Computed values

## Hf5MnAs4 (C2/m)
PBEsol results
volume: 18 Å³ per atom

## CoNiSi2 (Pmc2_1)
PBEsol results
volume: 12 Å³ per atom